Computed values

1. Hf$_2$Fe$_3$Ge (space group No. 194): r2SCAN Ge 4p electron count per atom (filled states) 3.2, centre of gravity of the occupied Ge 4p states with respect to the Fermi energy -4.02 eV
2. LiBeAsO$_4$ (space group No. 82): r2SCAN As 4s electron count per atom (filled states) 0.6, occupied As 4s band center relative to the valence band maximum -8.14 eV, As 4p electron count per atom (filled states) 1.2, occupied As 4p band center relative to the valence band maximum -4.44 eV, O 2p electron count per atom (filled states) 5.0, occupied O 2p band center relative to the valence band maximum -2.03 eV
3. KBa$_2$PaO$_5$ (space group No. 71): r2SCAN K 3p electron count per atom (filled states) 6.0, occupied K 3p band center relative to the valence band maximum -13.49 eV, Ba 5p electron count per atom (filled states) 5.9, occupied Ba 5p band center relative to the valence band maximum -10.99 eV, Pa 6d electron count per atom (filled states) 1.7, occupied Pa 6d band center relative to the valence band maximum -2.69 eV
4. Fr$_2$NaMoCl$_6$ (space group No. 225): r²SCAN+U+rVV10 Mo 4d electron count per atom (filled states) 4.5, occupied Mo 4d band center relative to the valence band maximum -2.48 eV, Cl 3p electron count per atom (filled states) 5.6, occupied Cl 3p band center relative to the valence band maximum -2.01 eV
5. K$_2$SrNpO$_4$ (space group No. 10): r²SCAN+U O 2p electron count per atom (filled states) 5.0, occupied O 2p band center relative to the valence band maximum -2.77 eV
6. CoRuIr (space group No. 44): r2SCAN Co 3d electron count per atom (filled states) 7.7, centre of gravity of the occupied Co 3d states with respect to the Fermi energy -2.43 eV, Ru 4d electron count per atom (filled states) 7.2, centre of gravity of the occupied Ru 4d states with respect to the Fermi energy -3.35 eV, Ir 5d electron count per atom (filled states) 7.8, centre of gravity of the occupied Ir 5d states with respect to the Fermi energy -3.97 eV
7. CuCrF5 (space group C2/m): r²SCAN+U Cu 3d electron count per atom (filled states) 9.1, occupied Cu 3d band center relative to the valence band maximum -3.54 eV, Cr 3d electron count per atom (filled states) 3.8, occupied Cr 3d band center relative to the valence band maximum -2.09 eV, F 2p electron count per atom (filled states) 5.7, occupied F 2p band center relative to the valence band maximum -3.70 eV
8. SrRhBi2 (space group Immm): r²SCAN+rVV10 Rh 4d electron count per atom (filled states) 8.6, centre of gravity of the occupied Rh 4d states with respect to the Fermi energy -2.29 eV, Bi 6s electron count per atom (filled states) 1.8, centre of gravity of the occupied Bi 6s states with respect to the Fermi energy -11.24 eV, Bi 6p electron count per atom (filled states) 3.6, centre of gravity of the occupied Bi 6p states with respect to the Fermi energy -3.02 eV
9. orthorhombic TmMnO$_3$: r²SCAN+U Tm 5d electron count per atom (filled states) 1.2, occupied Tm 5d band center relative to the valence band maximum -4.55 eV, Mn 3d electron count per atom (filled states) 4.9, occupied Mn 3d band center relative to the valence band maximum -4.31 eV, O 2p electron count per atom (filled states) 5.0, occupied O 2p band center relative to the valence band maximum -3.97 eV
10. Pd$_2$Cu$_2$As (space group No. 15): r2SCAN Pd 4d electron count per atom (filled states) 9.3, centre of gravity of the occupied Pd 4d states with respect to the Fermi energy -3.18 eV, Cu 3d electron count per atom (filled states) 9.7, centre of gravity of the occupied Cu 3d states with respect to the Fermi energy -2.90 eV, As 4s electron count per atom (filled states) 1.7, centre of gravity of the occupied As 4s states with respect to the Fermi energy -11.91 eV
11. Pd$_3$Ag$_2$Sn (space group No. 65): r2SCAN Sn 5p electron count per atom (filled states) 2.6, centre of gravity of the occupied Sn 5p states with respect to the Fermi energy -4.18 eV
12. LiWO$_3$ (space group No. 12): r²SCAN+U W 5d electron count per atom (filled states) 3.3, occupied W 5d band center relative to the valence band maximum -4.73 eV, O 2p electron count per atom (filled states) 4.9, occupied O 2p band center relative to the valence band maximum -3.99 eV
13. C$_{16}$H$_{14}$Cl$_2$CuN$_4$S$_2$ (space group No. 14): r²SCAN+rVV10 Cu 3d electron count per atom (filled states) 9.3, occupied Cu 3d band center relative to the valence band maximum -2.65 eV, C 2p electron count per atom (filled states) 2.6, occupied C 2p band center relative to the valence band maximum -5.29 eV, N 2p electron count per atom (filled states) 3.3, occupied N 2p band center relative to the valence band maximum -4.66 eV
14. La$_8$RhAg$_2$ (space group No. 12): r2SCAN Ag 4d electron count per atom (filled states) 9.7, centre of gravity of the occupied Ag 4d states with respect to the Fermi energy -5.09 eV
15. Pd6AuGe (space group P4/mmm): r2SCAN Pd 4d electron count per atom (filled states) 9.3, centre of gravity of the occupied Pd 4d states with respect to the Fermi energy -2.59 eV, Au 5d electron count per atom (filled states) 9.7, centre of gravity of the occupied Au 5d states with respect to the Fermi energy -4.12 eV, Ge 4s electron count per atom (filled states) 1.5, centre of gravity of the occupied Ge 4s states with respect to the Fermi energy -9.07 eV
16. Fe$_3$B$_7$O$_{13}$I boracite (space group No. 219): r²SCAN+U I 5p electron count per atom (filled states) 5.5, occupied I 5p band center relative to the valence band maximum -2.11 eV
17. CsK$_2$MnBr$_5$ (space group No. 140): r²SCAN+U+rVV10 Cs 5p electron count per atom (filled states) 6.0, occupied Cs 5p band center relative to the valence band maximum -6.78 eV, K 3p electron count per atom (filled states) 6.0, occupied K 3p band center relative to the valence band maximum -12.35 eV, Mn 3d electron count per atom (filled states) 5.2, occupied Mn 3d band center relative to the valence band maximum -3.16 eV
18. Sc2Pd3Au3 (space group R32): r2SCAN Sc 3d electron count per atom (filled states) 1.8, centre of gravity of the occupied Sc 3d states with respect to the Fermi energy -2.59 eV, Pd 4d electron count per atom (filled states) 9.4, centre of gravity of the occupied Pd 4d states with respect to the Fermi energy -2.88 eV, Au 5d electron count per atom (filled states) 9.7, centre of gravity of the occupied Au 5d states with respect to the Fermi energy -4.75 eV
19. LaCe3B24 (space group P4/mmm): r2SCAN La 5d electron count per atom (filled states) 1.6, centre of gravity of the occupied La 5d states with respect to the Fermi energy -4.82 eV, La 4f electron count per atom (filled states) 0.3, centre of gravity of the occupied La 4f states with respect to the Fermi energy -2.63 eV, Ce 5d electron count per atom (filled states) 1.6, centre of gravity of the occupied Ce 5d states with respect to the Fermi energy -4.78 eV
20. ThGa$_2$ (space group No. 191): r2SCAN Ga 4p electron count per atom (filled states) 2.2, centre of gravity of the occupied Ga 4p states with respect to the Fermi energy -3.15 eV
21. ZrPd$_4$Zn$_3$ (space group No. 166): r2SCAN Zr 4d electron count per atom (filled states) 3.0, centre of gravity of the occupied Zr 4d states with respect to the Fermi energy -3.11 eV, Pd 4d electron count per atom (filled states) 9.4, centre of gravity of the occupied Pd 4d states with respect to the Fermi energy -3.51 eV, Zn 3d electron count per atom (filled states) 10, centre of gravity of the occupied Zn 3d states with respect to the Fermi energy -7.43 eV
22. Ti$_3$CoBe$_8$ (space group No. 160): r2SCAN Ti 3d electron count per atom (filled states) 2.8, centre of gravity of the occupied Ti 3d states with respect to the Fermi energy -1.62 eV, Co 3d electron count per atom (filled states) 7.7, centre of gravity of the occupied Co 3d states with respect to the Fermi energy -2.17 eV
23. Ba$_2$PdTiO$_6$ (space group No. 225): r2SCAN Ba 5p electron count per atom (filled states) 5.9, occupied Ba 5p band center relative to the valence band maximum -10.09 eV, Pd 4d electron count per atom (filled states) 7.9, occupied Pd 4d band center relative to the valence band maximum -3.95 eV, Ti 3d electron count per atom (filled states) 2.1, occupied Ti 3d band center relative to the valence band maximum -3.16 eV
24. ScTiFeCo (space group No. 216): r2SCAN Sc 3d electron count per atom (filled states) 2.1, centre of gravity of the occupied Sc 3d states with respect to the Fermi energy -2.00 eV, Ti 3d electron count per atom (filled states) 2.9, centre of gravity of the occupied Ti 3d states with respect to the Fermi energy -1.82 eV, Fe 3d electron count per atom (filled states) 7.0, centre of gravity of the occupied Fe 3d states with respect to the Fermi energy -1.43 eV